At the PBE level, ordered Sn0.5Si0.5O2 (space group Cmmm) (remark: doubtful; without LO-TO splitting) shows an ω_max(Γ) of 804 1/cm.